Simulation summary

Task: estimate the RPBE result for the MoSi2-type AlCr2(100) surface (film thickness 7.3 Å) (remark: doubtful).
Answer: workfunction 3.75 eV

Task: estimate the DFT (PBEsol) result for the HfCo2Si2(100) surface (I4/mmm) (film thickness 5.5 Å).
Answer: surface energy σ 2.86 J m-2